Calculated properties

Task: estimate the GGA-PBEsol result for Zr4RuPd (P4/mmm).
Answer: mean atomic volume 18.9 Å3/atom

Q: What does GGA-PBEsol give for Nb5Si (Cmmm, #65)?
A: The ΔE_f is -0.21 eV atom⁻¹.

Task: estimate the GGA-PBEsol result for CuSnBi (P63mc, #186) (remark: without LO-TO splitting).
Answer: highest Γ-point phonon frequency 173 cm⁻¹

Q: What does vdW-DF give for Ag2HfI6 (R-3, #148) (remark: doubtful)?
A: The conduction-band effective mass is 0.91 m₀.

Q: What does HSE give for Sc2Co (I4/mcm, #140) (remark: without LO-TO splitting)?
A: The highest Γ-point phonon frequency is 259 cm⁻¹.

Q: What does PET-OMat-S (machine-learned potential) give for Heusler Co2MnGa (Fm-3m, #225) (-2% equibiaxial strain in (111))?
A: The E_strained − E_unstrained is 13.65 meV atom⁻¹ and the mean in-plane normal stress in the tension-positive convention is -9.976 GPa.

Task: estimate the GGA-PBEsol result for Ba2SH2 (P-3m1, #164) (P = 6 GPa).
Answer: low-frequency dielectric constant 9.7

Q: What does MACE-MPA-0 (machine-learned potential) give for LaYPdGa (Amm2) (remark: doubtful: it relaxed to a cell whose proportions differ from the given one's by over 8%)?
A: The ΔE_f is -0.71 eV atom⁻¹.

Task: estimate the EAM (force field) result for Pd8CuAu (Cmmm, #65).
Answer: B_0 182 GPa

Q: What does LDA give for ScInN2 (R-3m)?
A: The theoretical energy gap is 1.78 eV.

Q: What does GGA-PBEsol give for ordered GaP0.2As0.8 (I-4m2, #119) (+0.8% equibiaxial strain in (001)) (remark: without LO-TO splitting)?
A: The highest Γ-point phonon frequency is 345 cm⁻¹.

Q: What does GGA-PBEsol give for B3As2Sb (Imm2) (+1.2% biaxial strain in the (010) plane) (remark: without LO-TO splitting)?
A: The highest Γ-point phonon frequency is 671 cm⁻¹.

Q: What does vdW-DF2 give for RhCu2 (I4/mmm, #139)?
A: The ΔE_f is 0.05 eV atom⁻¹.

Task: estimate the GGA-PBEsol result for ScBiS2 (C2/c, #15).
Answer: unit cell dimension a 16.84 angstrom, lattice constant b 3.636 angstrom, unit-cell edge length c 6.294 angstrom, volumetric mass density 5.525 g/cc, average nearest-neighbour interatomic distance 2.588 angstrom and lattice angle β of the conventional cell 97.12 °

Task: estimate the GGA-PBEsol result for AlB4As5 (R3m, #160).
Answer: ΔE_f 0.03 eV atom⁻¹

Q: What does GGA-PBEsol give for IrSb3 (Im-3)?
A: The softest optical mode frequency at q = 0 (negative if unstable) is 80.43 cm⁻¹, the mean κ_lat (T = 300 K) is 17.51 W/mK and the orientation-averaged phonon thermal conductivity at 300 K for isotopically pure material is 17.67 W/mK.
In experiments on IrSb3 (Im-3), the thermal conductivity is 9 W/(m K) (skutterudite, 300 K).

Q: What does CHGNet 0.3.0 (machine-learned potential) give for Ti3Co (Immm) (+4.5% shear strain between [100] and [001])?
A: The E_strained − E_unstrained is 3.219 meV atom⁻¹ and the shearing stress (τ) is 1.644 GPa.

Q: What does r²SCAN give for ScTlSnBr6 (P312, #149) (-0.75% [1-100] uniaxial strain)?
A: The theoretical lowest direct band-gap energy E_dir is 2.812 eV.

Task: estimate the GGA-PBEsol result for SnCd3SSe3 (R3m, #160) (P = 1.5 GPa).
Answer: average DOS within approximately ±0.2 eV of the Fermi level 0.132 states/eV per atom

Task: estimate the r²SCAN result for ZrAg2In4 (P4/mmm).
Answer: basal-plane resistivity due to electron-phonon scattering at 300 K 14.97 micro-ohm cm, ρ_c (phonon-limited, 300 K) 29.65 micro-ohm cm, e-ph coupling constant 0.409 and electron mean free path at 300 K 10.56 nm

Q: What does M06-2X give for KAlSbH (R3m) (+2% biaxial strain in the (0001) plane)?
A: The theoretical energy gap is 4.09 eV.

Task: estimate the HSE result for HfNi4Ga (Cmmm, #65) (remark: without LO-TO splitting).
Answer: highest Γ-point phonon frequency 374 cm⁻¹

Q: What does MACE-MPA-0 (machine-learned potential) give for Ag2CaGeCl6 (R3)?
A: The VRH shear modulus G is 7.84 GPa, the aggregate Young's modulus Y (VRH) is 21.90 GPa, the elastic modulus C11 is 45.85 GPa, the elastic modulus C12 is 29.21 GPa, the elastic modulus C13 is 29.92 GPa and the elastic modulus C33 is 47.80 GPa.

Q: What does PET-MAD-S 1.6 (machine-learned potential) give for CaLaIr (P3m1, #156)?
A: The ΔE_f is -0.45 eV atom⁻¹.

Task: estimate the PET-OMat-S (machine-learned potential) result for MnFeZn4 (P4/mmm) (+0.8% uniaxial strain along [100]).
Answer: E_strained − E_unstrained 0.248 meV atom⁻¹ and axial stress under uniaxial loading (tensile positive) 0.683 GPa

Task: estimate the evGW0@r2SCAN result for Mg2Cd4Se5Te (P3m1).
Answer: theoretical energy gap 1.52 eV

Task: estimate the PBE0 result for baddeleyite-type TiO2 (P21/c, #14).
Answer: theoretical lowest direct band-gap energy E_dir 4.681 eV
Experiment gives TiO2 (anatase, I41/amd) a smallest direct gap of 3.5 eV.

Task: estimate the LC-ωPBE result for Ba4Sb2O (I4mm).
Answer: theoretical lowest direct band-gap energy E_dir 5.311 eV

Task: estimate the LDA result for NaBrF2 (P63/mmc, #194).
Answer: conduction-band effective mass 0.75 m₀

Q: What does GGA-PBEsol give for Hf2Ge (I4/mcm, #140)?
A: The bulk resistivity × MFP, c direction is 10.27 10⁻¹⁶ Ω m².

Task: estimate the rev-vdW-DF2 result for W4Nb3Mo (Cm, #8) (+0.75% equibiaxial strain in (001)).
Answer: average DOS within approximately ±0.2 eV of the Fermi level 0.485 states/eV per atom

Task: estimate the LDA result for Sc2GeSe4 (C2/m, #12).
Answer: mean atomic volume 23.0 Å3/atom